Calculated properties

Q: What does RPBE give for a vacancy of Si in B20 CoSi (P213) (remark: not checked against measurements)?
A: The Ω_rel is -2.0 Å^3, the change in total magnetic moment due to the defect is 0.0 μ_B, the rate of change of formation energy with (001) in-plane biaxial tensile strain is 32 meV/% and the ∂E_form/∂ε for [100] uniaxial loading with free lateral relaxation, tensile strain positive is 11 meV/%.

Task: estimate the r2SCAN result for Li on Ga's site next to interstitial H in β-Ga2O3 (C2/m) (in its lowest form at each charge) (remark: not checked against measurements).
Answer: relaxation volume in charge state -1 with the Fermi level at the valence band maximum 1.7 Å^3, ΔV_rel (q = -1, E_F = E_C) -5.5 Å^3, slope of defect formation energy vs. (001) biaxial tensile strain, charge state -1, Fermi level at VBM -50 meV/% and formation energy strain slope, uniaxial tension ∥ [100], q = -1, E_F − E_VBM = 0 -34 meV/%

Task: estimate the HSE06 result for Zn-site Na (NaZn) in zinc-blende ZnS (lowest-energy configuration for each charge state) (remark: not checked against measurements).
Answer: relaxation volume in charge state -1 with the Fermi level at the valence band maximum 11.6 Å^3, ΔV_rel (q = -1, E_F = E_C) 1.5 Å^3, slope of defect formation energy vs. (001) biaxial tensile strain, charge state -1, Fermi level at VBM -45 meV/% and formation energy strain slope, uniaxial tension ∥ [110], q = -1, E_F − E_VBM = 0 -23 meV/%

Task: estimate the HSE06 result for O-site N paired with H in an interstitial position (N(O)–Hᵢ) in monoclinic HfO₂ (P2₁/c, monoclinic) (lowest-energy configuration for each charge state) (remark: not checked against measurements).
Answer: defect relaxation volume for q = 0 1.4 Å^3, strain derivative of the formation energy in charge state 0 under tensile biaxial strain in the (001) plane -88 meV/% and ∂E_form/∂ε for [100] uniaxial loading with free lateral relaxation, tensile strain positive, charge 0 -10 meV/%